First-principles data

DFT (PBE) gives ZrHf4C4O in R3m (uniaxial strain ε = +0.8% along [1-100]) a N(E) within ~0.2 eV of E_F of 0.280 states/eV per atom, a strain energy E_s of 0.953 meV per atom and an axial stress under uniaxial loading (tensile positive) of 3.135 GPa.
mBJ predicts that ZnPbMgS3 in P3m1 has a hole eff. mass (directional harmonic avg.) of 0.507 m0.
DFT (PBEsol) gives CuCo5S8 in F-43m an E_form of -0.6 eV/atom.
DFT (PBE) predicts that ZrAl2BaO6 in R32 (under an applied pressure of 4 GPa) has a relative volume change of -2.419 %.
DFT (PBEsol) predicts that SnSiGe2 in R3m (uniaxial strain ε = -1.2% along [0001]) has a N(E) within ~0.2 eV of E_F of 0.063 states/eV per atom, a strain energy E_s of 1.231 meV per atom and an axial stress under uniaxial loading (tensile positive) of -1.424 GPa.
DFT (PBEsol) predicts that a two-dimensional (2D) nanosheet of SnTiSSe3 (uniaxially strained by +3% along a shortest lattice vector, transverse dimensions unchanged) has a work function of 5.8 eV.
PET-OMat-S (machine-learned potential) predicts that NiPdFe6 in P4/mmm (-4.5% isotropic strain within the (001) plane) has a strain energy E_s of 4.590 meV per atom and a half-trace of the in-plane stress tensor (compression negative) of -1.018 GPa.
PW91 gives W3MoSe5Te3 in P3m1 a theoretical smallest valence-to-conduction band gap at the same k-point of 0.186 eV.